Simulation summary

PET-OMat-S (machine-learned potential) gives the (101) surface of Zr4AuGa (P4/mcc) (t_film = 6.3 Å) a surface energy σ of 1.5 J m⁻².

DFT-r2SCAN gives the (110) surface of HfSeTe (F-43m) (t_film = 11.0 Å) a surface energy σ of 0.4 J m⁻².

DFT-r2SCAN predicts that the (100) surface of Ga2AlNP2 (I-4m2) (t_film = 5.5 Å) has a surface energy σ of 1.0 J m⁻².

DFT-PBEsol predicts that the (100) surface of ZrIrPtZn (I-4m2) (t_film = 8.2 Å) has a surface energy σ of 2.3 J m⁻².

HSEsol gives the (100) surface of ZrAg2 (I4/mmm) (t_film = 5.3 Å) (remark: doubtful: it includes the strain energy of another functional's geometry) a surface energy σ of 1.7 J m⁻².

MEAM (force field) gives the (100) surface of MoPd7 (I4/mmm) (7.8 Å film) a surface energy σ of 1.8 J m⁻².

DFT-HSE06 gives the (101) surface of Sc3CoCu2 (P4/mmm) (t_film = 9.0 Å) (remark: doubtful: it includes the strain energy of another functional's geometry) a surface energy σ of 1.8 J m⁻².

SCAN+rVV10 gives the (111) surface of L12-ordered CoPt3 (t_film = 11.1 Å) (remark: doubtful: it includes the strain energy of another functional's geometry) a surface energy σ of 1.5 J m⁻².

PET-OMAD-S (machine-learned potential) gives the (110) surface of Zr2Pt2GaSb (I-42d) (6.6 Å film) a surface energy σ of 1.7 J m⁻².

r²SCAN+rVV10+SOC predicts that the (10-11) surface of HfV6Sn6 (P6/mmm) (8.3 Å film) (remark: doubtful: it includes the strain energy of another functional's geometry) has a surface energy σ of 1.7 J m⁻².

DFT-HSE06 gives the (001) surface of SrZnCl4 (I41/a) (t_film = 14.3 Å) a surface energy σ of 0.2 J m⁻².

HSEsol predicts that the (11-20) surface of Hf2CSe (P63/mmc) (t_film = 6.8 Å) (remark: doubtful: it includes the strain energy of another functional's geometry) has a surface energy σ of 2.5 J m⁻².

DFT-r2SCAN gives the (0001) surface of NbMo3 (R-3m) (5.5 Å film) a surface energy σ of 3.2 J m⁻².

DFT (LDA) predicts that the (10-10) surface of Ba2YS3 (P-3m1) (14.4 Å film) (remark: doubtful: it includes the strain energy of another functional's geometry) has a surface energy σ of 0.9 J m⁻².

DFT-HSE06 predicts that the (11-20) surface of Ni2AuSn4 (R-3m) (8.4 Å film) (remark: doubtful: it includes the strain energy of another functional's geometry) has a surface energy σ of 0.9 J m⁻².

DFT-HSE06 predicts that the (100) surface of LaPtInGa2 (P4/nmm) (t_film = 6.6 Å) (remark: doubtful: it includes the strain energy of another functional's geometry) has a surface energy σ of 1.1 J m⁻².